[PBEsol] V5Sn (Cmmm): bulk modulus = 182 GPa